Simulation summary

RuSiTa (P21/m, No. 11) by MACE-MPA-0 (machine-learned potential) (remark: without LO-TO splitting) => highest zone-center phonon 403 cm⁻¹
Cu2MgS3SeSi (Cm, No. 8), Cl-on-S substitution (site 1 of 2), on 1 of 15 sublattice sites by GGA-PBEsol (remark: doubtful: it relaxed to a cell whose proportions differ from the given one's by over 8%) => substitution energy 1.29 eV
Fe2Pd7 (Fmmm, No. 69) by PBEsol+DMFT => largest lasting moment of a d shell in the paramagnet 3.028 μB, largest instantaneous moment of a d shell 3.133 μB
Cs2PdTe2 (Pbam, No. 55), Au-on-Pd substitution, on 1 of 8 sublattice sites by PET-OMAD-S (machine-learned potential) => substitution energy 0.55 eV
CaTiF6 (calcium fluorotitanate) (Fm-3m, No. 225), (110)-oriented surface, slab thickness = 11.6 Å by SCAN => theoretical smallest direct gap 4.281 eV
Hf2S4Se2Ti (C2/m, No. 12), 2D slab, 2 layers thick by DFT-LDA => ionization energy 5.84 eV
AlFeSi (I4mm, No. 107) by GGA-PBEsol => density of states within about 0.4 eV of the Fermi level 0.400 states/eV per atom, spin polarisation near the Fermi level -14.05 %, largest spin moment on one atom 1.003 μB
NiScSn, (100)-cut slab, approx. thickness 10 Å, Ge instead of the outermost Sn by r²SCAN => density of states within about 0.2 eV of the Fermi level 0.525 states/eV per atom